Computed values

crystal, symmetry, case, functional, remark, result
HfY2O5, No. 63, "biaxial ε_∥ = +2.4%, (001) plane", DFT-PBEsol, -, calculated lowest direct bandgap 4.099 eV
ordered In0.625Ga0.375Sb, No. 12, -, SevenNet-0 (machine-learned potential), -, polycrystalline shear modulus in the Voigt-Reuss-Hill approximation 17.27 GPa; E_VRH 46.07 GPa; Poisson's ratio (Voigt–Reuss–Hill average) 0.334; longitudinal sound velocity v_l (polycrystalline) 3.217 km s⁻¹; v_t (polycrystal) 1.606 km s⁻¹; Debye temperature Θ_D from the average sound velocity 178.3 K
SnIn2S, No. 31, -, DFT-r2SCAN, -, cell volume per atom 31 Å3/atom
CuCoRh4Ru2, No. 21, -, DFT-HSE06, -, mean density of states in a window of roughly ±0.2 eV centred on E_F 0.571 states/eV per atom; spin polarization ratio near the Fermi energy -15.50 %; maximum site-projected spin moment 2.363 μ_B
Cr2Ni2C, R-3m, -, LAK, -, calculated electronic band gap 0.0 eV
ZnHg4SeTe4, No. 8, -, DFT-PBEsol, -, average distance from the Hg site to its 4 nearest neighbors 2.784 angstrom
Co2Sr2CP2, No. 12, -, DFT-PBEsol, -, calculated electronic band gap 0.0 eV
PbBa3O5, No. 215, -, DFT-HSE06, -, cell volume per atom 21 Å3/atom
Hf3Sc5As8, No. 166, -, DFT-HSE06, -, cell volume per atom 20 Å3/atom
RuW2, No. 164, -, r2SCAN+rVV10, -, mean density of states in a window of roughly ±0.2 eV centred on E_F 0.993 states/eV per atom
Hg3Zn5S6Se2, P3m1, -, DFT-r2SCAN, -, cell volume per atom 23 Å3/atom
Ta4IrCu3, Pmmm, +1.5% uniaxial strain along [010], HISS+SOC, -, calculated electronic band gap 0.0 eV
SnCsSb, No. 186, -, DFT-r2SCAN, -, elastic modulus C13 13.63 GPa; elastic modulus C33 38.05 GPa; elastic modulus C44 14.97 GPa; Poisson's ratio (Voigt–Reuss–Hill average) 0.255; longitudinal sound velocity v_l (polycrystalline) 2.861 km s⁻¹; v_t (polycrystal) 1.641 km s⁻¹
NiYKCl6, No. 149, -, DFT-PBEsol, -, formation energy from the elements -1.7 eV atom⁻¹
CdNi2Sc, No. 225, constrained to the ScPd2Cd lattice, DFT-r2SCAN, -, mean nearest-neighbour distance 2.824 angstrom; average distance from the Ni site to its 8 nearest neighbors 2.824 angstrom
In2S2Se, No. 109, -, DFT-HSE06, -, calculated lowest direct bandgap 2.740 eV
FeLiCs2Cl6, No. 225, -, optPBE-vdW, not the ground state, formation energy from the elements -1.7 eV atom⁻¹
C10H16N2O3Te4, No. 15, -, rVV10, -, average electron effective mass 3.98 mₑ
Sr2NiO3Br, P4/nmm, on the lattice of Sr2NiO3Cl, DFT-r2SCAN, -, B_0 90 GPa
GaAs5Se6Te3, P3m1, +1.5% biaxial strain in the (0001) plane, MACE-MPA-0+D3(BJ) (machine-learned potential), -, cell volume per atom 24 Å3/atom
HgPb4Te5, No. 139, "biaxial ε_∥ = -2%, (001) plane", DFT-PBEsol, -, cell volume per atom 31 Å3/atom
Nb2WTaSi4Sb4, No. 107, -, vdW-DF2, -, formation energy from the elements 0.1 eV atom⁻¹
Ne, No. 225, -, DFT (LDA), -, cell volume per atom 14 Å3/atom
FePdS2, P-6m2, -3% uniaxial strain along [0001], DFT-HSE06, -, mean density of states in a window of roughly ±0.2 eV centred on E_F 0.305 states/eV per atom; spin polarization ratio near the Fermi energy 37.60 %; maximum site-projected spin moment 2.653 μ_B